Computed values

We ran RPBE on rescaled PBEsol geometries on decohesion at a (0001) layer of iron atoms substituting for cobalt in Co (P63/mmc) (Γ_Fe = 4.78 nm⁻² (1 per 4 primitive 2D cells), cell charge q = 0, cleaved between atomic planes spaced by 1.98 Å) (remark: the same calculation in PBEsol missed its lab check) and found that its change in relaxed work of separation per Fe atom (bulk-to-surface segregation energy, negative if embrittling) is -0.01 eV and its relative change in relaxed W_sep vs. the pure crystal is -0.1 %.